Calculated properties

1. LiMgIrSn (space group F-43m): r2SCAN+rVV10 theoretical density 8.86 g/cm^3, energy above the convex hull of competing phases -46 meV atom⁻¹, cohesion energy 4.10 eV/atom, Fermi-level density of states 0.39 per eV per atom
2. WMoO4 (space group Cmmm): r2SCAN+U theoretical density 8.08 g/cm^3, energy above the convex hull of competing phases -52 meV atom⁻¹